First-principles data

compound, space group, case, method, remark, result, lab value
NdHf3S6, Cmcm, (310) facet, r2SCAN+rVV10, -, surface energy 0.78 J/m², -
AgTe3, Im-3m, "wavelength: 633, thickness: 10", "r2SCAN+rVV10, from the optical spectrum", -, intraband plasma frequency 6.81 eV, -
Sn3W2O9, P63/m, -, TASK, -, theoretical difference between the minimum direct gap and the fundamental gap with the TASK functional 0.09 eV, -
rock-salt ScN, -, "temperature: 300, bands: hse06, carriers: holes, doping: 19", perturbation theory (r2SCAN), -, AMSET input high-frequency relative permittivity 10.2, -
Li7Si2, P-3m1, (10-10) facet, r2SCAN, -, WF 2.97 eV, -
NaBO2, R-3m, -, r2SCAN, -, total magnetic moment per atom 0.00 Bohr magnetons per atom, -
PtSiS, Pca2_1, -, "G0W0 from r2SCAN, with spin-orbit coupling where it matters, at 300 K", -, n-type DOS effective mass m_d* at the G₀W₀ level 0.62 m_e, -
YAG (Y3Al5O12), -, temperature: 600, r2SCAN, -, "maximum directional lattice thermal conductivity at 600 K from the Boltzmann transport equation with r2SCAN 5.09 W m⁻¹ K⁻¹; κ_L (avg., isotopically pure, 600 K, r2SCAN-BTE) 5.11 W m⁻¹ K⁻¹; 4ph scattering rate Γ_4ph normalised by the total rate for heat-carrying modes at 600 K (BTE with r2SCAN force constants) 5.4 %; cutoff MFP giving half of the total lattice thermal conductivity at 600 K by the BTE with the r2SCAN meta-GGA 67.6 nm; a-axis lattice thermal conductivity at 600 K (r2SCAN, phonon BTE) 5.09 W m⁻¹ K⁻¹; component of the lattice thermal conductivity tensor along b at 600 K (DFT-r2SCAN, BTE) 5.09 W m⁻¹ K⁻¹", -
Cu2Si3B2S10, C222, "bands: hse06, direction: fastest, kelvin: 300, field: 20, length: 50", ensemble Monte Carlo (on r2SCAN's valleys corrected by HSE06), -, electron drift mobility in the field direction from Monte Carlo simulation 170 cm²/(V s), -
Hf2ZrO, Cc, -, r2SCAN, -, modulus of rigidity 78 GPa; Young's modulus 200 GPa, -
Zr10Rh9CuSn2Bi8, P-4, -, r2SCAN, -, crystal density 9.72 g/cm^3; energy above the convex hull of competing phases -3 meV/atom; cohesive energy of the solid 5.29 eV/atom, -
HgZnSi2As4, I-42m, -, r2SCAN, -, crystal density 5.67 g/cm^3; energy above the convex hull of competing phases 94 meV/atom; cohesive energy of the solid 2.93 eV/atom, -
HgGe5Si2As2, I-4m2, -, r2SCAN, -, crystal density 5.53 g/cm^3; energy above the convex hull of competing phases 75 meV/atom; cohesive energy of the solid 3.47 eV/atom; D(E_F) 0.04 per eV per atom, -
Na3F2, R-3m, -, r2SCAN, -, B_0 29 GPa, -
TiBr2, P63/mmc, -, optB86b-vdW, -, total magnetic moment per atom 0.00 Bohr magnetons per atom, -
B-Ta2O5, -, -, r2SCAN, -, crystal density 8.75 g/cm^3; energy above the convex hull of competing phases -112 meV/atom; cohesive energy of the solid 7.35 eV/atom, "Ta2O5 (rhombic): density 8.2 g/cm³, cohesive energy 7.1745 eV per atom (0 K)"
NiGa, P6/mmm, -, r2SCAN, -, rms Fermi velocity 6.82 10⁵ m/s; a-axis plasma energy ħω_p 3.10 eV; plasma frequency along the b axis 3.10 eV; plasma energy along the c direction 8.67 eV, -
Sc6SiN4, I4/mmm, (112) facet, PBEsol, -, surface energy 1.31 J/m², -
Rb4Cu6O5, P63/m, -, r2SCAN+U, -, theoretical smallest direct gap 1.80 eV; theoretical band gap including spin-orbit coupling 1.76 eV, -
Ga3Si6P3N16, P1, (01-1) facet, r2SCAN, may be polar, surface energy 2.49 J/m², -
CsReO4, I41/a, -, r2SCANh, -, total magnetic moment per atom 0.00 Bohr magnetons per atom, -
MnFeSi2, P2_1, "double counting: fixed, bands: r2scan, kelvin: 600", "r2SCAN+DMFT at 600 K with a fixed double counting, paramagnetic, with an assumed rate for phonons", with mostly assumed scattering, dc resistivity ρ at T = 600 K (DMFT) 205 μΩ·cm, -
MgAl4Te7, P1, (010) surface, r2SCAN, -, surface energy 0.36 J/m², -
Ba2CePtO6, Fm-3m, -, r2SCAN, -, total magnetic moment per atom 0.00 Bohr magnetons per atom, -